DFT results

At the PBEsol+DMFT level, TiHfGe2O8 in I-4, #82 (pressurized to 4 GPa) shows a largest persistent d-electron local moment in the paramagnet of 0.028 Bohr magnetons and a largest equal-time local magnetic moment of any d shell of 1.151 Bohr magnetons.
At the PBEsol+DMFT level, cobalt indium germanide (Co4In3Ge) in Pmmm, #47 shows a largest persistent d-electron local moment in the paramagnet of 0.473 Bohr magnetons, a largest equal-time local magnetic moment of any d shell of 1.416 Bohr magnetons and a quasiparticle mass enhancement factor m*/m_b of 1.772.
At the PBEsol+DMFT level, nickel gallium arsenide (Ni5GaAs) in P4/mmm, #123 shows a largest persistent d-electron local moment in the paramagnet of 0.049 Bohr magnetons, a largest equal-time local magnetic moment of any d shell of 1.000 Bohr magnetons and a quasiparticle mass enhancement factor m*/m_b of 1.366.
According to PBEsol+DMFT, vanadium tantalum phosphide (VTaP2) in Imm2, #44 (in the unit cell of VMoP2) has a largest persistent d-electron local moment in the paramagnet of 0.063 Bohr magnetons, a largest equal-time local magnetic moment of any d shell of 1.818 Bohr magnetons and a quasiparticle mass enhancement factor m*/m_b of 1.124.
At the PBEsol+DMFT level, AlB2-type MnB2 in P6/mmm (+1.12% shear strain between [0001] and [11-20]) shows a largest persistent d-electron local moment in the paramagnet of 1.809 Bohr magnetons and a largest equal-time local magnetic moment of any d shell of 2.495 Bohr magnetons.
According to PBEsol+DMFT, HfZrMoN3 in P63mc has a largest persistent d-electron local moment in the paramagnet of 0.184 Bohr magnetons, a largest equal-time local magnetic moment of any d shell of 1.685 Bohr magnetons and a quasiparticle mass enhancement factor m*/m_b of 1.086.
At the PBEsol+DMFT level, the Sc-Mn-Co compound ScMnCo4 in F-43m, #216 shows a largest persistent d-electron local moment in the paramagnet of 3.689 Bohr magnetons and a largest equal-time local magnetic moment of any d shell of 3.816 Bohr magnetons.
At the PBEsol+DMFT level, Cr3Si-type SnMo3 shows a largest persistent d-electron local moment in the paramagnet of 0.070 Bohr magnetons, a largest equal-time local magnetic moment of any d shell of 1.767 Bohr magnetons and a quasiparticle mass enhancement factor m*/m_b of 1.120.
At the PBEsol+DMFT level, the Sr-Ru compound Sr2Ru in Fm-3m, #225 shows a largest persistent d-electron local moment in the paramagnet of 0.374 Bohr magnetons, a largest equal-time local magnetic moment of any d shell of 1.229 Bohr magnetons and a quasiparticle mass enhancement factor m*/m_b of 1.705.
At the PBEsol+DMFT level, nickel platinum germanide (NiPtGe) in F-43m, #216 (in the unit cell of PdPtGe) shows a largest persistent d-electron local moment in the paramagnet of 0.120 Bohr magnetons, a largest equal-time local magnetic moment of any d shell of 0.998 Bohr magnetons and a quasiparticle mass enhancement factor m*/m_b of 1.357.
At the PBEsol+DMFT level, TiAl (titanium aluminide) in Pnma, #62 shows a largest persistent d-electron local moment in the paramagnet of 0.178 Bohr magnetons, a largest equal-time local magnetic moment of any d shell of 1.673 Bohr magnetons and a quasiparticle mass enhancement factor m*/m_b of 1.206.
At the PBEsol+DMFT level, the Ti-Co-Ag compound Ti2Co2Ag in Immm, #71 shows a largest persistent d-electron local moment in the paramagnet of 0.253 Bohr magnetons, a largest equal-time local magnetic moment of any d shell of 1.644 Bohr magnetons and a quasiparticle mass enhancement factor m*/m_b of 1.369.
According to PBEsol+DMFT, NiPbF6 in R-3 has a largest persistent d-electron local moment in the paramagnet of 1.886 Bohr magnetons and a largest equal-time local magnetic moment of any d shell of 1.918 Bohr magnetons.
According to PBEsol+DMFT, VIrGa in P-62m has a largest persistent d-electron local moment in the paramagnet of 0.312 Bohr magnetons, a largest equal-time local magnetic moment of any d shell of 1.901 Bohr magnetons and a quasiparticle mass enhancement factor m*/m_b of 1.291.
According to PBEsol+DMFT, Mo2VC in P63/mmc (on the lattice of Ti2VC) has a largest persistent d-electron local moment in the paramagnet of 0.645 Bohr magnetons, a largest equal-time local magnetic moment of any d shell of 2.051 Bohr magnetons and a quasiparticle mass enhancement factor m*/m_b of 1.446.
At the PBEsol+DMFT level, the La-Ni compound LaNi in P2_1/m, #11 shows a largest persistent d-electron local moment in the paramagnet of 0.041 Bohr magnetons, a largest equal-time local magnetic moment of any d shell of 1.008 Bohr magnetons and a quasiparticle mass enhancement factor m*/m_b of 1.133.
At the PBEsol+DMFT level, TiO (titanium monoxide) in P-62m, #189 shows a largest persistent d-electron local moment in the paramagnet of 0.081 Bohr magnetons, a largest equal-time local magnetic moment of any d shell of 1.475 Bohr magnetons and a quasiparticle mass enhancement factor m*/m_b of 1.216.
According to PBEsol+DMFT, calcium rhodium germanide (CaRhGe3) in I4mm, #107 has a largest persistent d-electron local moment in the paramagnet of 0.038 Bohr magnetons, a largest equal-time local magnetic moment of any d shell of 1.133 Bohr magnetons and a quasiparticle mass enhancement factor m*/m_b of 1.022.
According to PBEsol+DMFT, manganese iron boride (MnFeB2) in Amm2, #38 (+4.5% equibiaxial strain in (001), other strain components zero) has a largest persistent d-electron local moment in the paramagnet of 1.959 Bohr magnetons and a largest equal-time local magnetic moment of any d shell of 2.627 Bohr magnetons.
According to PBEsol+DMFT, Ga2V4CN in P-3m1, #164 has a largest persistent d-electron local moment in the paramagnet of 0.235 Bohr magnetons, a largest equal-time local magnetic moment of any d shell of 1.845 Bohr magnetons and a quasiparticle mass enhancement factor m*/m_b of 1.288.
According to PBEsol+DMFT, titanium tin sulfide (Ti2Sn3S10) in P-3m1, #164 (in the unit cell of Hf2Sn3S10) has a largest persistent d-electron local moment in the paramagnet of 0.000 Bohr magnetons and a largest equal-time local magnetic moment of any d shell of 1.407 Bohr magnetons.
According to PBEsol+DMFT, cobalt gallium germanide (Co2GaGe) in Fm-3m, #225 has a largest persistent d-electron local moment in the paramagnet of 0.355 Bohr magnetons, a largest equal-time local magnetic moment of any d shell of 1.375 Bohr magnetons and a quasiparticle mass enhancement factor m*/m_b of 1.659.
According to PBEsol+DMFT, zirconium titanium telluride (ZrTi2Te6) in P-31m, #162 has a largest persistent d-electron local moment in the paramagnet of 0.125 Bohr magnetons, a largest equal-time local magnetic moment of any d shell of 1.528 Bohr magnetons and a quasiparticle mass enhancement factor m*/m_b of 1.123.
According to PBEsol+DMFT, the Mg-Mn-Pt compound MgMnPt2 in Pmmm, #47 (pressurized to 1.5 GPa) has a largest persistent d-electron local moment in the paramagnet of 3.935 Bohr magnetons and a largest equal-time local magnetic moment of any d shell of 4.029 Bohr magnetons.